DFT results

Formula, Space group, Functional, Enthalpy of formation [eV per atom]
Sr2CuO2Cl2, #139, HSE06, -2.2